DFT results

orthorhombic VHfTa$_2$C$_2$ in Amm2, at p = 6 GPa by GGA-PBEsol -> DOS near E$_F$ (about ±0.2 eV) 0.504 states/eV per atom
rhombohedral La$_2$TiFeO$_6$ in R-3, ε$_{biax}$ = -2% in the (0001) plane by GGA-PBE -> DOS near E$_F$ (about ±0.2 eV) 0.331 states/eV per atom, spin polarisation of the electronic states near the Fermi level -100 %, maximum site-projected spin moment 3.367 μB
trigonal Hg$_3$SSe$_2$ in P-3m1, in the unit cell of Cd$_3$SSe$_2$ by GGA-PBEsol (remark: doubtful) -> DOS near E$_F$ (about ±0.2 eV) 0.445 states/eV per atom
B2 RhAl in Pm-3m by r²SCAN -> DOS near E$_F$ (about ±0.2 eV) 0.236 states/eV per atom, Voigt–Reuss–Hill shear modulus 106.4 GPa, VRH Young's modulus 274.3 GPa, C11 331.3 GPa, C12 158.6 GPa, C44 122.4 GPa
orthorhombic PbCo$_2$CO in Fmmm, in the unit cell of BaCo$_2$CO by RPBE -> DOS near E$_F$ (about ±0.2 eV) 0.520 states/eV per atom, spin polarisation of the electronic states near the Fermi level -2.44 %, maximum site-projected spin moment 0.157 μB
Ti2GaAl in Pmmm, +1% biaxial strain in the (001) plane by LAK -> DOS near E$_F$ (about ±0.2 eV) 0.691 states/eV per atom
tetragonal HfCoNiSi$_2$ in I-4m2, ε$_{biax}$ = -0.75% in the (100) plane by GGA-PBE -> DOS near E$_F$ (about ±0.2 eV) 0.529 states/eV per atom, spin polarisation of the electronic states near the Fermi level 5.11 %, maximum site-projected spin moment 0.566 μB
cubic Mo$_7$W in Im-3m, uniaxial strain ∥ [001]: -3%, transverse dimensions constant by r2SCAN+rVV10 (remark: doubtful) -> DOS near E$_F$ (about ±0.2 eV) 0.494 states/eV per atom